Ru<sub>2</sub>ScY (Fm-3m, no. 225) / r2SCAN / formation enthalpy: -0.40 eV/atom
CuAsSe (P-3m1, no. 164) / r2SCAN / per-atom electron population of the occupied Se(4p) states: 4.5 / E<sub>F</sub>-referenced center of mass of the occupied Se 4p partial DOS: -4.02 eV
MgRh6Zn (C2/m) / r2SCAN / formation enthalpy: -0.21 eV/atom
C12H8CuN5S2 (P-1) / r²SCAN+rVV10 / formation enthalpy: 0.10 eV/atom
HfNb2Se6 (C2/m) / r²SCAN+rVV10 / mean Bader atomic volume of hafnium: 12.8 Å^3 / mean Bader atomic volume of niobium: 13.6 Å^3 / mean Bader atomic volume of selenium: 28.0 Å^3
hilgardite-1A (Ca<sub>2</sub>B<sub>5</sub>O<sub>9</sub>Cl·H<sub>2</sub>O) / r²SCAN shifted to the HSE06 gap / n(0): 1.64 / clamped-ion dielectric permittivity ε(∞): 2.69 / real refractive index (589 nm): 1.65 / birefringence Δn at long wavelengths: 0.043 / Δn(589 nm): 0.044 / Abbe number (ν<sub>d</sub>): 74 [experiment: refractive index 1.636 (parahilgardite, at 589 nm, single listed value)]
Cu<sub>7</sub>As (Fm-3m, no. 225) / r2SCAN / reflectance (λ = 450 nm): 65 % / reflectance (λ = 550 nm): 71 % / reflectance (λ = 633 nm): 77 % / reflectance (λ = 650 nm): 78 %
Sb<sub>2</sub>Se (Cmm2, no. 35) / r²SCAN+rVV10 / total DOS at the Fermi energy calculated with SOC: 0.35 per eV per atom